DFT (r2SCAN) gives rhombohedral FeInO3 (R32, rhombohedral) (P = 4 GPa) a largest local spin magnetic moment μ_spin of 3.807 μB. PBE+U predicts that trigonal F6MnTlV (P321, trigonal) has a largest local spin magnetic moment μ_spin of 4.680 μB.